DFT results

Within r2SCAN+U, the (0001) surface of rhombohedral BiFeO3 in R3c is found to have a surface energy of 1.1 J/m2.
Within r²SCAN, the (114) face of tetragonal Lu-Y-Au compound LuY2Au6 in I4/mmm is found to have a surface energy of 1.2 J/m2.
The (213) surface of TaNb6Al in I4/mmm was studied in r²SCAN, where its surface energy equals 2.5 J/m2.
The (100) surface of NiNbVO6 in C2/m was studied in r²SCAN, where its surface energy equals 0.7 J/m2.
The (10-11) face of rhombohedral Sc-Zr compound Sc4Zr5 in R-3m was studied in r²SCAN, where its surface energy equals 1.5 J/m2.
The (101) face of strontianite (strontium carbonate) in Pnma was studied in r²SCAN, where its surface energy equals 0.5 J/m2.
The (10-12) face of hexagonal hafnium iridium boride Hf5Ir3B in P6_3/mcm was studied in PBEsol, where its surface energy equals 2.0 J/m2.
The (102) face of monoclinic sodium manganese aluminum fluoride Na5Mn2AlF12 in P2_1/c was studied in r2SCAN+U, where its surface energy equals 0.6 J/m2.
Within r²SCAN, the (101) face of tetragonal HfTa2TeO10 in I-4m2 (remark: may be polar) is found to have a surface energy of 1.2 J/m2.
The (11-20) face of rhombohedral TlPbZrTaO6 in R3m was studied in r²SCAN, where its surface energy equals 0.9 J/m2.
Within r²SCAN, the (001) face of monoclinic lutetium titanium tantalum oxide LuTiTaO6 in P2_1/c is found to have a surface energy of 1.2 J/m2.
The (11-24) face of hexagonal yttrium niobium boride YNbB4 in P6/mmm was studied in r²SCAN, where its surface energy equals 2.6 J/m2.
Within r²SCAN, the (112) face of orthorhombic niobium platinum germanide NbPtGe in Pnma is found to have a surface energy of 1.5 J/m2.
The (130) surface of Mg4ZnTi15N20 in P4/m was studied in r²SCAN, where its surface energy equals 1.6 J/m2.
The (11-23) face of rhombohedral lithium beryllium phosphide LiBeP in R3m was studied in r2SCAN+rVV10, where its surface energy equals 1.0 J/m2.
The (11-28) surface of MoSe2 in P-6m2 was studied in r2SCAN+rVV10, where its surface energy equals 1.0 J/m2.
The (011) face of monoclinic K3TeSeSCl in Pm was studied in r2SCAN+rVV10, where its surface energy equals 0.3 J/m2.
The (0001) surface of Be2GaN in P63/mmc was studied in r²SCAN, where its surface energy equals 0.7 J/m2.
The (041) face of orthorhombic Ca-Ni-Ga compound Ca3Ni2Ga3 in Cmcm (non-spin-polarized) was studied in r²SCAN, where its surface energy equals 0.8 J/m2.
The (111) surface of Sc3MgC in Pm-3m was studied in r²SCAN, where its surface energy equals 1.6 J/m2.
Within r²SCAN, the (310) face of monoclinic Na4GaAlTa2O10 in Cc (remark: perhaps lowered by a distortion) is found to have a surface energy of 1.2 J/m2.
The (21-30) face of hexagonal Ba-Pt compound BaPt5 in P6/mmm was studied in r²SCAN, where its surface energy equals 1.5 J/m2.
The (101) face of orthorhombic calcium rhenium carbide Ca2ReC2 in Pnma was studied in PBEsol, where its surface energy equals 1.2 J/m2.
The (211) face of tetragonal Cs-Mg-Bi compound Cs4MgBi2 in I4/mcm was studied in r²SCAN, where its surface energy equals 0.1 J/m2.
The (01-18) surface of SbPo2Te2 in R-3m was studied in r2SCAN+rVV10, where its surface energy equals 0.3 J/m2.
The (110) surface of Ti2Ru4BeSi in I41/amd was studied in r²SCAN, where its surface energy equals 2.4 J/m2.
Within PBEsol, the (10-10) face of hexagonal TaC (tantalum carbide) in P6_3/mmc is found to have a surface energy of 2.7 J/m2. When TaC (phase not stated) is measured, the mean surface energy is 1.29 J/m² (1373 K).
Within r2SCAN+rVV10, the (10-1) face of monoclinic (NS2)(AsF6) (dithionitronium hexafluoroarsenate) in C2/m is found to have a surface energy of 0.2 J/m2.
The (100) face of orthorhombic MgIn3ON3 in Pmc2_1 was studied in r2SCAN+rVV10, where its surface energy equals 1.3 J/m2.
Within r2SCAN+rVV10, the (110) face of orthorhombic rhenium hydride Re3H in Immm is found to have a surface energy of 1.8 J/m2.
The (110) face of cubic bismuth niobium telluride Bi2Nb3Te5 in I-43m was studied in r2SCAN+rVV10 (remark: may be polar), where its surface energy equals 1.0 J/m2.
The (10-12) face of hexagonal lanthanum beryllium silicide LaBeSi in P6_3/mmc was studied in r²SCAN, where its surface energy equals 1.2 J/m2.